Computed values

rev-vdW-DF2 run on reaction Ir(C2H4)2(Cp)* → Ir(cyclo[CCHCHCHCH])(C2H4)2* + H* on Ir(211) precovered with 1.6 (Cp) per nm², 1.82 nm² cell (remark: this method missed its lab check on clean surfaces' barriers; an adsorbate's ring lies on the surface, and has nearly left its metal) finished: forward activation barrier from the adsorbed reactant = 0.45 eV
r2SCAN+rVV10//rev-vdW-DF2 run on dissociation of adsorbed SiCl2N(CH3)2 to adsorbed N(CH3)2 and SiCl2 on Si-terminated HfSi(210) (lattice constants b < c < a) (remark: the same calculation in rev-vdW-DF2 missed its lab check) finished: forward activation barrier from the adsorbed reactant = 0.86 eV
r2SCAN+rVV10//rev-vdW-DF2 run on the reaction HCOOH* → CHOH* + O* on Ru(10-15) precovered with 1.2 dmpd per nm², 1.69 nm² cell, dmpd: 2,4-dimethylpentadienyl (remark: the same calculation in rev-vdW-DF2 missed its lab check on clean surfaces' barriers) finished: forward activation barrier from the adsorbed reactant = 0.90 eV, activation barrier for the back reaction starting from separately adsorbed products = 1.68 eV
rev-vdW-DF2 run on bond scission of adsorbed SiCl4 that gives SiCl3* and Cl* on nickel (111) (remark: this method missed its lab check) finished: forward activation barrier from the adsorbed reactant = 0.35 eV, TS energy vs. gas-phase reactant = -0.09 eV
optB88-vdW//rev-vdW-DF2 run on reaction Rh(C2H4)2(acac)* → Rh(C2H4)2* + acac* on Rh(211) precovered with 7.9 NH per nm², 1.78 nm² cell, acac: acetylacetonate (remark: the same calculation in rev-vdW-DF2 missed its lab check on clean surfaces' barriers) finished: forward activation barrier from the adsorbed reactant = 1.84 eV, TS energy vs. gas-phase reactant = 0.39 eV
RPBE//rev-vdW-DF2 run on the reaction (CH3)3CNH2* → (CH3)3CNH* + H* on Mo(110) precovered with 2.9 (CH3)3CN per nm², 1.75 nm² cell (remark: the reactant is unbound in this method, so this means little) finished: forward activation barrier from the adsorbed reactant = 1.04 eV
r2SCAN+rVV10//rev-vdW-DF2 run on dissociation of adsorbed AlHF into AlH* and F* on Al-terminated ZrAl3(110) (D0₂₃ structure) (remark: the same calculation in rev-vdW-DF2 missed its lab check) finished: forward activation barrier from the adsorbed reactant = 0.50 eV
rev-vdW-DF2 run on elementary step SiH2I2* → SiH2I* + I* on the F-precovered (5.1 per nm²) Si-terminated PtSi(011) surface, axes b < a < c, 1.58 nm² cell (remark: this method missed its lab check on clean surfaces' barriers; it may split as it lands; the barrier may be too high, as the path starts above the reactants' lowest state; the surface itself rearranges; the layer rearranges into a higher form than its reference, and a lower one may exist) finished: forward activation barrier from the adsorbed reactant = 1.06 eV
rev-vdW-DF2 run on adsorbed-state conversion of Hf(NH)Cl4 into Hf(HCl)NCl3 on (100)-oriented HfN with hafnium/nitrogen surface termination (remark: this method missed its lab check; a lower path, on which other bonds change too, may exist; only an estimate, as no saddle converged) finished: forward activation barrier from the adsorbed reactant = 3.69 eV
RPBE//rev-vdW-DF2 run on elementary step CCC* → C2* + C* on RuAl(110) with mixed Al/Ru termination finished: forward activation barrier from the adsorbed reactant = 1.02 eV
r2SCAN+rVV10//rev-vdW-DF2 run on reaction Al(N(CH3)2)(Cp)* → Al(N(CH3)2)* + (Cp)* on Al/Cu-terminated θ-CuAl2(101) (remark: the same calculation in rev-vdW-DF2 missed its lab check) finished: forward activation barrier from the adsorbed reactant = 0.47 eV
optB88-vdW//rev-vdW-DF2 run on reaction SiHCl3* → SiCl3* + H* on Si-terminated CoSi2(111) precovered with 0.7 iPr-dad per nm², 1.49 nm² cell, iPr-dad: 1,4-diisopropyl-1,4-diazabutadiene (remark: the same calculation in rev-vdW-DF2 missed its lab check on clean surfaces' barriers; DFT didn't follow the whole path) finished: forward activation barrier from the adsorbed reactant = 0.58 eV, TS energy vs. gas-phase reactant = -0.06 eV